When W3Ta3PtAg (Pmmm) (-2.25% equibiaxial strain in (001)) is calculated with GGA-PBEsol, the density of states within about 0.2 eV of the Fermi level is 0.802 states/eV per atom, the energy relative to the unstrained cell is 20.68 meV/atom and the mean in-plane stress, positive in tension is -9.401 GPa.
We ran DFT-LDA on HfV3Si4 (Pm) (on the lattice of HfTi3Si4) and found that its density of states within about 0.2 eV of the Fermi level is 0.795 states/eV per atom.
We ran GGA-PBE on AgSnN (P63mc) (remark: doubtful) and found that its density of states within about 0.2 eV of the Fermi level is 0.042 states/eV per atom.
We ran vdW-DF-C09 on ScLuTi2O6 (P-3m1) (+1.6% equibiaxial strain in (10-10)) and found that its density of states within about 0.2 eV of the Fermi level is 0.462 states/eV per atom, its spin polarisation near the Fermi level is 52.68 % and its largest spin moment on one atom is 0.455 μB.
When PtZn2 (Fm-3m) is calculated with rSCAN, the density of states within about 0.2 eV of the Fermi level is 0.272 states/eV per atom and the mean Fermi velocity is 11.03 10⁵ m/s.
When FeCo2Pd (P4mm) is calculated with GGA-PBEsol, the density of states within about 0.2 eV of the Fermi level is 0.866 states/eV per atom, the mean Fermi velocity is 3.344 10⁵ m/s, the spin polarisation near the Fermi level is -61.68 % and the largest spin moment on one atom is 2.826 μB.
We ran WC on CoAgAl (P3m1) and found that its density of states within about 0.2 eV of the Fermi level is 0.774 states/eV per atom, its mean Fermi velocity is 3.083 10⁵ m/s, its spin polarisation near the Fermi level is -45.98 % and its largest spin moment on one atom is 1.122 μB.
We ran GGA-PBE on Zr4CdAlC2 (P-6m2) and found that its density of states within about 0.2 eV of the Fermi level is 0.582 states/eV per atom.
We ran GGA-PBE on α-Ti (P63/mmc) (-0.8% equibiaxial strain in (10-10)) and found that its density of states within about 0.2 eV of the Fermi level is 1.006 states/eV per atom and its mean Fermi velocity is 2.697 10⁵ m/s.
We ran TPSS on CaGa2 (Fd-3m) and found that its density of states within about 0.2 eV of the Fermi level is 0.466 states/eV per atom.
We ran PW91 on HfTiCN (P4/mmm) and found that its density of states within about 0.2 eV of the Fermi level is 0.295 states/eV per atom and its mean Fermi velocity is 6.670 10⁵ m/s.
When Fe4N (Pm-3m) (using the V4N cell parameters) is calculated with revTPSS, the density of states within about 0.2 eV of the Fermi level is 0.822 states/eV per atom, the spin polarisation near the Fermi level is -68.62 % and the largest spin moment on one atom is 2.994 μB. In experiments on unstrained Fe4N (perovskite type, Pm-3m), the ordered moment is 3 μB (for Fe, Fe(e) site).